Computed values

Crystal & Symmetry & Case & Method & DOS near E$_F$ (about ±0.4 eV) [states/eV per atom] & E$_{strain}$ [meV per atom] & Longitudinal stress in uniaxial tension (+) or compression (−) [GPa] \\
\hline
tetragonal ScHf$_3$Al$_{12}$ & No. 99 & [001] axis strained uniaxially by -2% & GGA-PBE & 0.302 & 3.840 & -3.701 \\